First-principles data

We ran DFT (r2SCAN) on a Zn atom (bonded to 3 O at 1.84 to 1.95 Å) in low-density amorphous structure of InGaZnO4 at 5.24 grams per cubic centimetre (defect-free, quenched sample 5) (remark: such values missed their lab check; a learned potential made the glass) and found that its ⁶⁷Zn NMR quadrupolar coupling parameter C_Q is 51.5 MHz and its electric field gradient asymmetry parameter is 0.57.